Computed values

According to r2SCAN+U, CoMnO<sub>3</sub> in R-3 (at 300 K) has a cubic anharmonic force as a percentage of the harmonic force at classical thermal displacements of 13, a 100 × τ<sub>4ph</sub>⁻¹/τ<sub>total</sub>⁻¹ for heat-carrying modes of 5 and a coherences' conductivity κ<sub>C</sub> as a percentage of total lattice thermal conductivity of 1.
At the DFT (r2SCAN) level, AlSiP3 in Pnma (at 600 K) shows a cubic anharmonic force as a percentage of the harmonic force at classical thermal displacements of 21, a 100 × τ<sub>4ph</sub>⁻¹/τ<sub>total</sub>⁻¹ for heat-carrying modes of 11 and a coherences' conductivity κ<sub>C</sub> as a percentage of total lattice thermal conductivity of 8.
At the DFT (r2SCAN) level, chalcopyrite ZnSiP2 in I-42d (at 600 K) shows a cubic anharmonic force as a percentage of the harmonic force at classical thermal displacements of 22, a 100 × τ<sub>4ph</sub>⁻¹/τ<sub>total</sub>⁻¹ for heat-carrying modes of 12 and a coherences' conductivity κ<sub>C</sub> as a percentage of total lattice thermal conductivity of 2.
At the r2SCAN+U level, AlWO<sub>4</sub> in Cmmm (at 600 K) shows a cubic anharmonic force as a percentage of the harmonic force at classical thermal displacements of 19, a 100 × τ<sub>4ph</sub>⁻¹/τ<sub>total</sub>⁻¹ for heat-carrying modes of 9 and a coherences' conductivity κ<sub>C</sub> as a percentage of total lattice thermal conductivity of 7.
At the r2SCAN+rVV10 level, WMoTe3Se in P-6m2 (at 300 K) shows a cubic anharmonic force as a percentage of the harmonic force at classical thermal displacements of 13, a 100 × τ<sub>4ph</sub>⁻¹/τ<sub>total</sub>⁻¹ for heat-carrying modes of 3 and a coherences' conductivity κ<sub>C</sub> as a percentage of total lattice thermal conductivity of 0.00.
According to r2SCAN+rVV10, Zn2Sn2As3P in C2 (at 300 K) has a cubic anharmonic force as a percentage of the harmonic force at classical thermal displacements of 18, a 100 × τ<sub>4ph</sub>⁻¹/τ<sub>total</sub>⁻¹ for heat-carrying modes of 10 and a coherences' conductivity κ<sub>C</sub> as a percentage of total lattice thermal conductivity of 1.
At the DFT (r2SCAN) level, Hf<sub>2</sub>FePtBi<sub>2</sub> in I-42d (at 300 K) shows a cubic anharmonic force as a percentage of the harmonic force at classical thermal displacements of 13, a 100 × τ<sub>4ph</sub>⁻¹/τ<sub>total</sub>⁻¹ for heat-carrying modes of 3 and a coherences' conductivity κ<sub>C</sub> as a percentage of total lattice thermal conductivity of 3.
According to DFT (r2SCAN), In<sub>7</sub>RhGeO<sub>8</sub> in F-43m (at 300 K) has a cubic anharmonic force as a percentage of the harmonic force at classical thermal displacements of 17, a 100 × τ<sub>4ph</sub>⁻¹/τ<sub>total</sub>⁻¹ for heat-carrying modes of 11 and a coherences' conductivity κ<sub>C</sub> as a percentage of total lattice thermal conductivity of 7.
According to r2SCAN+U, Ca<sub>2</sub>MnTaO<sub>6</sub> in P2<sub>1</sub>/m (at 300 K) has a cubic anharmonic force as a percentage of the harmonic force at classical thermal displacements of 15, a 100 × τ<sub>4ph</sub>⁻¹/τ<sub>total</sub>⁻¹ for heat-carrying modes of 6 and a coherences' conductivity κ<sub>C</sub> as a percentage of total lattice thermal conductivity of 12.
According to DFT (r2SCAN), K<sub>6</sub>CuSi<sub>2</sub>O<sub>8</sub> in P-1 (at 300 K) has a cubic anharmonic force as a percentage of the harmonic force at classical thermal displacements of 18, a 100 × τ<sub>4ph</sub>⁻¹/τ<sub>total</sub>⁻¹ for heat-carrying modes of 13 and a coherences' conductivity κ<sub>C</sub> as a percentage of total lattice thermal conductivity of 22.
At the DFT (r2SCAN) level, MgMnMo<sub>2</sub>N<sub>4</sub> in P2/c (at 600 K) shows a cubic anharmonic force as a percentage of the harmonic force at classical thermal displacements of 14, a 100 × τ<sub>4ph</sub>⁻¹/τ<sub>total</sub>⁻¹ for heat-carrying modes of 18 and a coherences' conductivity κ<sub>C</sub> as a percentage of total lattice thermal conductivity of 4.
At the DFT (r2SCAN) level, Cu6TaNbS8 in P-4m2 (at 600 K) shows a cubic anharmonic force as a percentage of the harmonic force at classical thermal displacements of 26, a 100 × τ<sub>4ph</sub>⁻¹/τ<sub>total</sub>⁻¹ for heat-carrying modes of 18 and a coherences' conductivity κ<sub>C</sub> as a percentage of total lattice thermal conductivity of 8.
At the DFT (r2SCAN) level, CaGa<sub>2</sub>S<sub>4</sub> in Fddd (at 300 K) shows a cubic anharmonic force as a percentage of the harmonic force at classical thermal displacements of 17, a 100 × τ<sub>4ph</sub>⁻¹/τ<sub>total</sub>⁻¹ for heat-carrying modes of 6 and a coherences' conductivity κ<sub>C</sub> as a percentage of total lattice thermal conductivity of 18.
At the DFT (r2SCAN) level, Ca<sub>2</sub>HfZrN<sub>4</sub> in P2/m (at 300 K) shows a cubic anharmonic force as a percentage of the harmonic force at classical thermal displacements of 11, a 100 × τ<sub>4ph</sub>⁻¹/τ<sub>total</sub>⁻¹ for heat-carrying modes of 9 and a coherences' conductivity κ<sub>C</sub> as a percentage of total lattice thermal conductivity of 4.
At the DFT (r2SCAN) level, LaHfNbO6 in P-31c (at 300 K) shows a cubic anharmonic force as a percentage of the harmonic force at classical thermal displacements of 15, a 100 × τ<sub>4ph</sub>⁻¹/τ<sub>total</sub>⁻¹ for heat-carrying modes of 6 and a coherences' conductivity κ<sub>C</sub> as a percentage of total lattice thermal conductivity of 12.
At the r2SCAN+U+rVV10 level, VBr<sub>3</sub> in P-1 (at 300 K) shows a cubic anharmonic force as a percentage of the harmonic force at classical thermal displacements of 20, a 100 × τ<sub>4ph</sub>⁻¹/τ<sub>total</sub>⁻¹ for heat-carrying modes of 10 and a coherences' conductivity κ<sub>C</sub> as a percentage of total lattice thermal conductivity of 5.